Calculated properties

1. MoRu3 in P-6m2, (10-11) surface, ending in Mo over Ru and, on the other side, ending in Ru over Ru and Ru: r2SCAN γ_avg 3.00 J m⁻², mean tensile surface stress τ (in-plane average) 3.7 N/m
2. Cu2ZnGeTe4 in I-4, (101) surface, ending in Te over Zn and, on the other side, ending in Cu over Te, Cu, Te and Ge: r2SCAN+rVV10 γ_avg 0.54 J m⁻², mean tensile surface stress τ (in-plane average) 0.1 N/m
3. In3S4 in Fd-3m, (111) facet, In-terminated, with In and 3 S beneath and, on the other side, In-terminated, with 3 S beneath: r2SCAN γ_avg 0.047 J m⁻², mean tensile surface stress τ (in-plane average) 1.5 N/m
4. LaRh2Bi2 in P21/m, (001) facet, Rh-terminated, with 2 Bi beneath and, on the other side, La-terminated, with Bi beneath: r2SCAN γ_avg 0.96 J m⁻², mean tensile surface stress τ (in-plane average) 0.2 N/m
5. Ti4SnS8 in R-3m, (10-11) surface, ending in 2 S over Ti2Sn and, on the other side, ending in 2 S over 2 Ti: r2SCAN γ_avg 0.47 J m⁻², mean tensile surface stress τ (in-plane average) 0.4 N/m
6. ordered Cd0.5Zn0.5O in Pna21, (110) facet, CdO-terminated, with CdO beneath and, on the other side, Cd-terminated, with O beneath: r2SCAN γ_avg 1.03 J m⁻², mean tensile surface stress τ (in-plane average) -0.4 N/m
7. ErOs2 in P63/mmc, (0001) surface, ending in Os over Er and, on the other side, ending in Er over 3 Os: r2SCAN γ_avg 2.38 J m⁻², mean tensile surface stress τ (in-plane average) 1.1 N/m
8. Y2Zr3Zn2 in R3m, (10-11) facet, Zr-terminated, with Y beneath and, on the other side, Zn-terminated, with Y beneath: r2SCAN γ_avg 1.52 J m⁻², mean tensile surface stress τ (in-plane average) 1.7 N/m